* near-interfacial (V_O + H) defect in the a-Al2O3/bixbyite In2O3(001) heterostructure, in bixbyite In2O3, 0.0 Å from interface 1: HISS (remark: one site in one model; not checked against measurements) binding energy with respect to atomic H (positive = exothermic binding), q = +1 → +1 3.70 eV, energy gain on capture of a neutral H atom from vacuum (Fermi level at the CBM of In2O3 in the bixbyite structure, positive if exothermic) 2.69 eV